Task: estimate the HSE06 result for KAgCrO4 [I-4].
Answer: V/N 21 A^3/atom